Computed values

r²SCAN gives Pd₆AgZn (C2/m) an interband part of Im ε(ω) at a photon energy of 3 eV of 11 and an interband part of Im ε(ω) at a photon energy of 5 eV of 5.4.
r²SCAN gives V₄CrRh (Cmmm) (remark: metallic, and in good metals electrons carry most of the heat) a bulk modulus divided by modulus of rigidity of 1.70, a compressional wave velocity of 6.22 km s⁻¹, a S-wave velocity V_S of 3.57 km s⁻¹, a v_m of 3.96 km s⁻¹, a Debye temperature T_D of 502 K and a κ_min of 1.3 W/mK.
r2SCAN+rVV10 shifted to the HSE06 gap gives Cs₄PdP₂S₈ (P-1) a refractive index at 589 nm in a direction 28° from the b axis of 2.03, an index of refraction at 6° to the a-axis for a wavelength of 589 nm of 2.04 and a refractive index at 589 nm at 35° to the c axis of 2.28.
r²SCAN gives NiZn₂ (P4/mmm) a closest Ni–Zn contact distance of 2.43 Å.
r²SCAN predicts that Hf₂NiPt₅ (Pbam) has a λ at the reflectance dip of 520 nm and a dip reflectance of 55 %.
r²SCAN gives Y₆Mg₂₃Zn (Fm-3m) an intensity reflection coefficient at 450 nm of 69 %, an intensity reflection coefficient at 550 nm of 67 %, an intensity reflection coefficient at 633 nm of 66 % and an intensity reflection coefficient at 650 nm of 66 %.
r²SCAN predicts that MgIr₂B₂ (Fddd) has a stiffness coefficient c11 of 173 GPa, a stiffness coefficient c12 of 164 GPa, a stiffness coefficient c13 of 187 GPa, a stiffness coefficient c22 of 329 GPa, a stiffness coefficient c23 of 129 GPa and a stiffness coefficient c33 of 358 GPa.
r²SCAN gives Ni₄Zn₃Ga₂ (C2/m) a plasma energy of 5.99 eV, a root mean square (RMS) electron velocity on the Fermi surface of 6.91 ×10⁵ m/s, a λ × ρ_0 of 10.5 ×10⁻¹⁶ Ω m², a lowest plasma frequency ω_p of 4.73 eV, a largest intraband plasma frequency of 7.29 eV and a ρ_0λ along the best axis of 7.29 ×10⁻¹⁶ Ω m².
r²SCAN predicts that the 99Ru Mössbauer spectrum of Hf₃RuAl₃Si₂ (P-62m) has a δ_IS (Ru, rel. to Ru metal) of -0.15 mm/s, a Mössbauer quadrupole coupling of ruthenium of 0.09 mm/s, an electric field gradient V_zz at Ru of 1.11 ×10²¹ V/m² and a Ru-site field-gradient asymmetry parameter of 0.00.
r²SCAN predicts that TiCuAuZn (F-43m) has a cell volume per atom of 14.7 Å³ per atom.
r²SCAN gives K₂Na₂NpO₄ (C2/m) a closest Np–O contact distance of 2.20 Å, a closest Na–O contact distance of 2.29 Å and a closest K–O contact distance of 2.67 Å.
r²SCAN predicts that CaYCuSi₃ (Fmmm) has a stiffness coefficient c44 of 57.1 GPa, a stiffness coefficient c55 of 78.3 GPa and a stiffness coefficient c66 of 58.7 GPa.